compound, case, theory, remark, I-Cu separation at the saddle point (bond formed in the reaction) [Å], Si-Cl separation at the saddle point (bond formed in the reaction) [Å], interatomic Si-I distance in the activated complex (bond cleaved by the reaction) [Å], interatomic Cl-Cu distance in the activated complex (bond cleaved by the reaction) [Å], lower bound on the magnitude of the transition-state imaginary frequency [cm^-1]
(110) surface of CuCl, "ligand transfer Cl* + SiI(CH3)3 → I* + SiCl(CH3)3, which hands I to a top Cu atom (originally bonded to 3 Cl), 1.60 nm² supercell", r2SCAN+rVV10, "the whole slab distorted, so it may not be the real surface", 2.55, 2.70, 3.07, 2.57, 102